First-principles data

Formula  Case  Method  Remark  Carbon 1s ionisation energy referred to the adsorbate-free surface's vacuum level after calibration against a single measured line [eV]
α-cristobalite SiO2(101) surface with 4.9 single silanol groups per nm²  C atom (in C4H13N2Si; bonded to 3 H and N; one of 4 alike) of the adsorbed product of the step O-H* + SiH(NMe2)3 → O-SiH(NMe2)2* + HNMe2, areal coverage of 0.61 per square nanometer  r²SCAN ΔSCF on r²SCAN+rVV10 geometries  its lab check passed, but had no case like this; the product may have lower forms  291.21